First-principles data

With r2SCAN, we obtain for amorphous Ti80Ta20 oxide (remark: a learned potential made the glass) an ε(0) of 30.3.
With r2SCAN with HSE06's shift, we obtain for amorphous Zr0.64Si0.36O2 (remark: a learned potential made the glass) a computed Tauc band gap of 5.36 eV and an index of refraction (n) for 633 nm light of 1.948.
With r2SCAN+rVV10, we obtain for amorphous Al0.49Si0.2Lu0.19Hf0.12O1.66 (remark: a learned potential made the glass) a mass density ρ_m of 5.205 g/cm³, a Young's modulus E of 125 GPa, a mean cation coordination number of 5.00, an average distance between bonded atoms of 1.936 Å and a formation energy of -3.34 eV atom⁻¹.
Calculations on amorphous Si0.69B0.24Al0.07O1.845 with r2SCAN with HSE06's shift (remark: a learned potential made the glass) yield a computed Tauc band gap of 7.81 eV and an index of refraction (n) for 633 nm light of 1.481.
With r2SCAN with HSE06's shift, we obtain for amorphous Ge11Sb10Te65Se14 (remark: a learned potential made the glass; this method failed a lab check: Tauc gap, between like materials) a computed Tauc band gap of 0.734 eV.
Calculations on amorphous Si92Al8 oxynitride with 82% N with r2SCAN+rVV10 (remark: a learned potential made the glass) yield a mass density ρ_m of 2.965 g/cm³, a Young's modulus E of 223 GPa, a mean cation coordination number of 4.04, an average distance between bonded atoms of 1.739 Å and a formation energy of -1.37 eV atom⁻¹.
With r2SCAN with HSE06's shift, we obtain for amorphous Ge0.17Sb0.35Se0.48 (remark: a learned potential made the glass) an index of refraction (n) for 1550 nm light of 3.705.
With r2SCAN, we obtain for amorphous Zn0.63Si0.14W0.14Hf0.09O1.51 (remark: a learned potential made the glass) an ε(0) of 13.2.
Calculations on amorphous Ge34Se46Te20 with r2SCAN (remark: a learned potential made the glass) yield an ε(0) of 11.3.
With r2SCAN, we obtain for amorphous Al0.53B0.28Na0.14Sr0.05O1.335 (remark: a learned potential made the glass) an ε(0) of 6.49.
With r2SCAN with HSE06's shift, we obtain for amorphous In0.85Hf0.15O1.575 (remark: a learned potential made the glass) an index of refraction (n) for 633 nm light of 2.120.
Calculations on amorphous B50C33Si10O7 at 2.273 g/cm³ with r2SCAN+rVV10 (remark: a learned potential made the glass) yield a Young's modulus E of 223 GPa, an average distance between bonded atoms of 1.695 Å, a formation energy of -0.0383 eV atom⁻¹ and a hydrostatic stress (compression positive) of -4.8 GPa.
With r2SCAN with HSE06's shift, we obtain for amorphous Ta0.65Sc0.35O2.15 (remark: a learned potential made the glass) a computed Tauc band gap of 4.82 eV and an index of refraction (n) for 633 nm light of 2.129.
With r2SCAN, we obtain for amorphous Co0.77Hf0.07P0.16 (remark: a learned potential made the glass) a mass density ρ_m of 9.040 g/cm³, an average coordination number Z of 12.1, an average distance between bonded atoms of 2.533 Å and a formation energy of -0.158 eV atom⁻¹.
Calculations on amorphous Hf0.64Si0.29Al0.07O1.965 with r2SCAN (remark: a learned potential made the glass) yield an ε(0) of 13.2.
With a learned potential, we obtain for amorphous Al56Si38Ti6 oxynitride with 32% N a ρ_mass of 2.891 g/cm³, a number density of 84.06 atoms/nm³ and a mean cation coordination number of 4.235.
Calculations on amorphous Sb40Se39S21 with r2SCAN with HSE06's shift (remark: a learned potential made the glass) yield an index of refraction (n) for 1550 nm light of 3.144.
Calculations on amorphous Ti0.67Nb0.25Si0.08O2.125 with r2SCAN (remark: a learned potential made the glass) yield an ε(0) of 23.6.
Calculations on amorphous Fe0.74W0.14B0.12 with r2SCAN (remark: a learned potential made the glass) yield a mass density ρ_m of 9.727 g/cm³, an average coordination number Z of 12.4, an average distance between bonded atoms of 2.561 Å and a formation energy of 0.168 eV atom⁻¹.
Calculations on amorphous La0.88Al0.12O1.5 with r2SCAN with HSE06's shift (remark: a learned potential made the glass) yield a computed Tauc band gap of 5.11 eV and an index of refraction (n) for 633 nm light of 2.048.
With r2SCAN, we obtain for amorphous ZrBaOxNy (Zr:Ba = 90:10, O:N = 60:40) (remark: a learned potential made the glass) an ε(0) of 26.7.
Calculations on amorphous Si0.4N0.19O0.05H0.36 (2.348 g/cm3) with r2SCAN with HSE06's shift (remark: a learned potential made the glass; this method failed a lab check: refractive index) yield an index of refraction (n) for 633 nm light of 2.555.
With r2SCAN with HSE06's shift, we obtain for amorphous Zn0.39Hf0.27Sn0.22Zr0.12O1.61 (remark: a learned potential made the glass) an index of refraction (n) for 633 nm light of 2.058.
With r2SCAN with HSE06's shift, we obtain for amorphous Sb23Ge15S62 (remark: a learned potential made the glass) an index of refraction (n) for 1550 nm light of 2.473.